First-principles data

When an unsupported (0001) slab of corundum-type α-Al$_2$O$_3$ (space group R$\bar{3}$c) containing 7 cation layers (1 substitutional In on Al sites per 78 Å² cell, first cation layer, no adsorbates, 2×2 in-plane supercell, hkl relative to a 4.8 Å × 4.8 Å × 13.0 Å cell) is calculated with PBEsol on r²SCAN+rVV10 geometries (remark: the same calculation in r2SCAN+rVV10 missed its lab check), the In segregation energy relative to the film centre, negative when favourable is -0.761 eV per In.